Simulation summary

r2SCAN+SOC run on tetragonal TiHf2Ga [P4/mmm] finished: formation enthalpy = -0.27 eV/atom
DFT-r2SCAN run on tetragonal TiMo2Cr [P4/mmm] finished: density of electronic states g(E) within roughly 0.2 eV on either side of the Fermi level = 0.757 states/eV per atom, Fermi velocity averaged over the Fermi surface = 5.172 10⁵ m/s
DFT-HSE06 run on Ti3Co [Immm] finished: wavenumber of the lowest-lying optical phonon at the Brillouin zone centre (negative if imaginary) = 157.8 cm^-1
DFT-r2SCAN run on orthorhombic SiGe2S6 [Fdd2] finished: mass per unit volume = 2.458 g/cm3, mean NN distance = 2.176 Å, unit cell dimension b = 22.26 Å, mean interatomic distance between germanium and its 4 nearest neighbouring atoms = 2.228 Å, mean interatomic distance between silicon and its 4 nearest neighbouring atoms = 2.138 Å